Computed values

At the r2SCAN level, KCdSbCl6 (P312, No. 149) (-1% biaxial strain in the (0001) plane) (remark: without LO-TO splitting) shows a highest Γ-point phonon frequency of 250 cm^-1.
At the r2SCAN level, ordered Mo0.25W0.75 (Immm, No. 71) (remark: without LO-TO splitting) shows a highest Γ-point phonon frequency of 257 cm^-1.
According to PET-OMat-S (machine-learned potential), Nb7Ir (I4/mmm, No. 139) (remark: without LO-TO splitting) has a highest Γ-point phonon frequency of 236 cm^-1.
At the PBEsol level, Sc2NiGa (P4/mmm, No. 123) (remark: without LO-TO splitting) shows a highest Γ-point phonon frequency of 264 cm^-1.
At the PBEsol level, Ba2AuO2F (R-3m, No. 166) (remark: without LO-TO splitting) shows a highest Γ-point phonon frequency of 595 cm^-1.
At the HSE06 level, NbCu2 (P6/mmm) (at 12 GPa) (remark: without LO-TO splitting) shows a highest Γ-point phonon frequency of 268 cm^-1.
At the PET-OMat-S (machine-learned potential) level, Al2In2PAsSb2 (Fmm2, No. 42) (remark: without LO-TO splitting) shows a highest Γ-point phonon frequency of 349 cm^-1.
According to PET-OMat-S (machine-learned potential), CuZrGe (I4/mmm, No. 139) (remark: without LO-TO splitting) has a highest Γ-point phonon frequency of 245 cm^-1.
At the LDA level, MgYAlGe2 (P3m1) (remark: without LO-TO splitting) shows a highest Γ-point phonon frequency of 311 cm^-1.
According to PBEsol, ordered LiCl0.5I0.5 (I-42d, No. 122) (+3% biaxial strain in the (001) plane) (remark: without LO-TO splitting) has a highest Γ-point phonon frequency of 375 cm^-1.
According to MACE-MPA-0 (machine-learned potential), VRuFe4 (F-43m, No. 216) (remark: without LO-TO splitting) has a highest Γ-point phonon frequency of 307 cm^-1.
According to r2SCAN, Ag10InSn (C2/m, No. 12) (remark: without LO-TO splitting) has a highest Γ-point phonon frequency of 158 cm^-1.
At the LDA level, 2H-VTe2 (P6_3/mmc, No. 194) (remark: without LO-TO splitting) shows a highest Γ-point phonon frequency of 296 cm^-1.
According to PET-MAD-S 1.6 (machine-learned potential), CaPdAgZn (R3m) (remark: without LO-TO splitting) has a highest Γ-point phonon frequency of 196 cm^-1.
At the HSE06 level, Si2Ge3C (Imm2) (remark: without LO-TO splitting) shows a highest Γ-point phonon frequency of 671 cm^-1.
At the PET-OMat-S (machine-learned potential) level, B19 WIr (Pmma) (+0.8% biaxial strain in the (001) plane) (remark: without LO-TO splitting) shows a highest Γ-point phonon frequency of 177 cm^-1.
According to MACE-MPA-0 (machine-learned potential), La6MnZnN2 (I4/mmm, No. 139) (-1.2% biaxial strain in the (110) plane) (remark: without LO-TO splitting) has a highest Γ-point phonon frequency of 300 cm^-1.
At the MACE-MPA-0 (machine-learned potential) level, TiFeNiSi2 (I-4m2, No. 119) (remark: without LO-TO splitting) shows a highest Γ-point phonon frequency of 493 cm^-1.
According to r2SCAN, SrCaZn (P4/nmm, No. 129) (remark: without LO-TO splitting) has a highest Γ-point phonon frequency of 210 cm^-1.
At the PBEsol level, ZrNb2N (P4/nmm, No. 129) (remark: without LO-TO splitting) shows a highest Γ-point phonon frequency of 558 cm^-1.
According to PET-OMat-S (machine-learned potential), Al3P2As (Imm2, No. 44) (remark: without LO-TO splitting) has a highest Γ-point phonon frequency of 424 cm^-1.
According to LDA, Cs2RbTlCl4 (I4/mmm, No. 139) (+2% uniaxial strain along [001]) (remark: without LO-TO splitting) has a highest Γ-point phonon frequency of 153 cm^-1.
At the PBEsol level, La6AsPSe4 (C2/m, No. 12) (remark: without LO-TO splitting) shows a highest Γ-point phonon frequency of 252 cm^-1.
According to PET-OMat-S (machine-learned potential), IrPtSn4 (P4/mmm) (+1.6% biaxial strain in the (001) plane) (remark: without LO-TO splitting) has a highest Γ-point phonon frequency of 166 cm^-1.